Simulation summary

compound & symmetry & system & functional & remark & result \\
\hline
CGe$_{4}$Si$_{11}$ & No. 8 & neutral vacancy on the Si sublattice (site 5 of 11), 32-atom cell & DFT (PBEsol) & - & average outward displacement of the defect's nearest neighbors -0.387 angstrom; largest displacement magnitude among host-lattice atoms 1.046 angstrom \\
GeS$_{4}$Sb$_{2}$ & No. 160 & neutral Ge-on-S antisite defect (site 2 of 4), 28-atom cell & rev-vdW-DF2 & - & average outward displacement of the defect's nearest neighbors -0.157 angstrom; largest displacement magnitude among host-lattice atoms 0.257 angstrom \\
LaO$_{6}$Y$_{3}$ & No. 146 & neutral vacancy on the La sublattice, 70-atom cell & HSE06 hybrid DFT & - & average outward displacement of the defect's nearest neighbors 0.323 angstrom; largest displacement magnitude among host-lattice atoms 0.343 angstrom \\
In$_{2}$Ni$_{6}$SbSn & No. 25 & neutral vacancy on the In sublattice (site 1 of 2), 30-atom cell & r2SCAN meta-GGA & - & average outward displacement of the defect's nearest neighbors 0.055 angstrom; largest displacement magnitude among host-lattice atoms 0.492 angstrom \\
La8Sn5Te & I-4 & neutral Sn-on-La antisite (site 1 of 2), 28-atom cell & r2SCAN meta-GGA & - & average outward displacement of the defect's nearest neighbors -0.024 angstrom; largest displacement magnitude among host-lattice atoms 0.465 angstrom \\
La2Cu2P3 & P-1 & neutral Cu vacancy (5-fold site), 28-atom cell & r2SCAN meta-GGA & - & average outward displacement of the defect's nearest neighbors 0.063 angstrom; largest displacement magnitude among host-lattice atoms 0.164 angstrom \\
Bi$_{2}$Pd$_{4}$Sr & No. 140 & neutral Bi-on-Pd antisite defect, 28-atom cell & r2SCAN meta-GGA & - & average outward displacement of the defect's nearest neighbors 0.102 angstrom; largest displacement magnitude among host-lattice atoms 0.361 angstrom \\
AsC$_{2}$Hf$_{4}$Sn & No. 187 & neutral vacancy on the Hf sublattice (site 1 of 2), 32-atom cell & r2SCAN meta-GGA & - & average outward displacement of the defect's nearest neighbors 0.136 angstrom; largest displacement magnitude among host-lattice atoms 0.138 angstrom \\
WMo3Se8 & Imm2 & neutral Se vacancy (site 3 of 4), 24-atom cell & r2SCAN+rVV10 & - & average outward displacement of the defect's nearest neighbors -0.043 angstrom; largest displacement magnitude among host-lattice atoms 0.050 angstrom \\
Fe$_{2}$TiZr & No. 123 & neutral vacancy on the Ti sublattice, 32-atom cell & r2SCAN meta-GGA & doubtful: the result may have an error that comes from the set-up or the analysis & average outward displacement of the defect's nearest neighbors 0.071 angstrom \\
Mo$_{3}$W$_{4}$ & No. 12 & neutral vacancy on the W sublattice (site 1 of 2), 28-atom cell & r2SCAN meta-GGA & - & average outward displacement of the defect's nearest neighbors -0.017 angstrom; largest displacement magnitude among host-lattice atoms 0.032 angstrom \\
HfPtTe$_{6}$Zr & No. 156 & neutral vacancy on the Te sublattice (site 4 of 6), 36-atom cell & r2SCAN+D3(BJ) & - & average outward displacement of the defect's nearest neighbors 0.109 angstrom; largest displacement magnitude among host-lattice atoms 0.109 angstrom \\
Hf2Co2Pt2ZnAl & P-4m2 & neutral Hf-on-Pt antisite, 32-atom cell & DFT (PBEsol) & - & average outward displacement of the defect's nearest neighbors 0.029 angstrom; largest displacement magnitude among host-lattice atoms 0.306 angstrom \\
C$_{6}$Ti$_{5}$Zr & No. 123 & neutral vacancy on the Ti sublattice (site 2 of 3), 48-atom cell & r2SCAN meta-GGA & - & average outward displacement of the defect's nearest neighbors 0.068 angstrom; largest displacement magnitude among host-lattice atoms 0.083 angstrom \\
Pb$_{7}$S$_{6}$Se & No. 148 & neutral vacancy on the S sublattice, 28-atom cell & r2SCAN meta-GGA & - & average outward displacement of the defect's nearest neighbors -0.036 angstrom; largest displacement magnitude among host-lattice atoms 0.101 angstrom \\
As$_{2}$In$_{7}$P$_{2}$Sb$_{3}$ & No. 1 & neutral vacancy on the As sublattice (site 1 of 2), 28-atom cell & r2SCAN meta-GGA & - & average outward displacement of the defect's nearest neighbors -0.203 angstrom; largest displacement magnitude among host-lattice atoms 0.862 angstrom \\
Ag$_{5}$Cu$_{3}$ & No. 8 & neutral vacancy on the Ag sublattice (site 2 of 4), 32-atom cell & r2SCAN meta-GGA & - & average outward displacement of the defect's nearest neighbors -0.096 angstrom; largest displacement magnitude among host-lattice atoms 0.214 angstrom \\
BiLaY & No. 129 & neutral vacancy on the La sublattice, 24-atom cell & r2SCAN meta-GGA & - & average outward displacement of the defect's nearest neighbors 0.020 angstrom; largest displacement magnitude among host-lattice atoms 0.068 angstrom \\
YRh2Zn3 & P6/mmm & neutral Zn vacancy, 36-atom cell & r2SCAN meta-GGA & - & average outward displacement of the defect's nearest neighbors -0.047 angstrom; largest displacement magnitude among host-lattice atoms 0.089 angstrom \\
AlGeY & No. 139 & neutral vacancy on the Y sublattice, 30-atom cell & r2SCAN meta-GGA & - & average outward displacement of the defect's nearest neighbors -0.087 angstrom; largest displacement magnitude among host-lattice atoms 0.108 angstrom \\
LaAg2Zn10 & P-1 & neutral Zn vacancy (next to 2 Ag, 1 La and 11 Zn), 26-atom cell & r2SCAN meta-GGA & - & average outward displacement of the defect's nearest neighbors 0.016 angstrom; largest displacement magnitude among host-lattice atoms 0.153 angstrom \\
HgS$_{2}$TeZn$_{2}$ & No. 156 & neutral S-on-Hg antisite defect, 24-atom cell & r2SCAN meta-GGA & - & average outward displacement of the defect's nearest neighbors -0.077 angstrom; largest displacement magnitude among host-lattice atoms 0.646 angstrom \\
In3Ga2Te5 & C2/m & neutral Te-on-Ga antisite, 30-atom cell & r2SCAN meta-GGA & - & average outward displacement of the defect's nearest neighbors 0.129 angstrom; largest displacement magnitude among host-lattice atoms 0.230 angstrom \\
C$_{3}$OSe$_{4}$Y$_{8}$ & No. 166 & neutral vacancy on the Se sublattice (site 2 of 2), 32-atom cell & r2SCAN meta-GGA & - & average outward displacement of the defect's nearest neighbors -0.022 angstrom; largest displacement magnitude among host-lattice atoms 0.044 angstrom \\